## (100) HfF4 surface, reaction Hf(CF3COO)2* + F* + CF3COOH(g) → Hf(CF3COO)3* + HF(g) at a top Hf atom (originally bonded to 6 F), 1.52 nm² cell
r2SCAN+rVV10 results
remark: not checked against measurements
ligand uptake energy (negative = exothermic): -0.51 eV

## F-covered amorphous HfO2 (6.7 F atoms/nm²), reaction Hf(acac)2* + F* + Hacac(g) → Hf(acac)3* + HF(g) at a top Hf atom (originally bonded to 5 F and 1 O), 1.19 nm² cell
rev-vdW-DF2//r2SCAN+rVV10 results
remark: not checked against measurements; a state may be metastable; crowded by its periodic images; one patch of a glass that a learned potential made; the surface is metastable, as it has a lower form
ligand uptake energy (negative = exothermic): 0.04 eV

## fluorinated bixbyite In2O3(111), with 3.4 F per nm², reaction InI* + F* + HI(g) → InI2* + HF(g) at a top In atom (originally bonded to 3 O and 3 F), 1.78 nm² cell
r2SCAN+rVV10 results
remark: not checked against measurements; a state may be metastable
ligand uptake energy (negative = exothermic): -0.37 eV

## m-ZrO2(-111) fluorinated to 18.0 F per nm², reaction ZrCl3* + F* + SiCl4(g) → ZrCl4* + SiFCl3(g) at a top Zr atom (originally bonded to already come out onto the surface, 6.4 Å from its site, and has 6 F), in a rebuilt form of the surface, 1.33 nm² cell
HSE06-D3(BJ)//r2SCAN+rVV10 results
remark: not checked against measurements; a state may be metastable; the surface has many rebuilt forms, and lower ones may exist; the surface is metastable, as it has a lower form
ligand uptake energy (negative = exothermic): -0.07 eV

## fluorinated α-Al2O3(0001), with 10.2 F per nm², reaction Al* + F* + HBr(g) → AlBr* + HF(g) at a top Al atom (originally bonded to 3 F and 3 O), in a rebuilt form of the surface, 1.37 nm² cell
r2SCAN+rVV10 results
remark: not checked against measurements; the starting site has a lower form; the surface has many rebuilt forms, and lower ones may exist
ligand uptake energy (negative = exothermic): 0.28 eV

## (100) HfF4 surface, reaction Hf* + pyridine(g) → Hf(py)* (py = pyridine) at a top Hf atom (originally bonded to 6 F), 1.52 nm² cell
ωB97M-V//r2SCAN+rVV10 results
remark: not checked against measurements
ligand uptake energy (negative = exothermic): -1.93 eV

## alpha-AlF3(11-20), reaction Al* + F* + Hacac(g) → Al(acac)* + HF(g) at a top Al atom (originally bonded to 5 F), 1.39 nm² cell
r2SCAN+rVV10 results
remark: not checked against measurements
ligand uptake energy (negative = exothermic): -1.51 eV

## (-111) face of β-ZrF4, reaction Zr* + F* + HBr(g) → ZrBr* + HF(g) at a top Zr atom (originally bonded to 6 F), 1.80 nm² cell
r2SCAN+rVV10 results
remark: not checked against measurements
ligand uptake energy (negative = exothermic): 0.27 eV

## 5-coordinated surface site of GaF3 (01-12), reaction Ga* + F* + HCOOH(g) → Ga(HCOO)* + HF(g) at a top Ga atom (originally bonded to 5 F), 2.01 nm² cell
RPBE//r2SCAN+rVV10 results
remark: not checked against measurements
ligand uptake energy (negative = exothermic): -0.45 eV

## bare wurtzite ZnO(10-10), reaction ZnCl2* + TMEDA(g) → ZnCl2(TMEDA)* (TMEDA = tetramethylethylenediamine) at a top Zn atom (originally bonded to 3 O), 1.34 nm² cell
ωB97M-V//r2SCAN+rVV10 results
remark: not checked against measurements; a state may be metastable
ligand uptake energy (negative = exothermic): -1.89 eV

## fluorinated β-Ga2O3(010), with 11.6 F per nm², reaction Ga(acac)* + F* + Hacac(g) → Ga(acac)2* + HF(g) at a top Ga atom (originally bonded to 3 F and 2 O), 1.37 nm² cell
r2SCAN+rVV10 results
remark: not checked against measurements; a state may be metastable; the surface is metastable, as it has a lower form
ligand uptake energy (negative = exothermic): -0.25 eV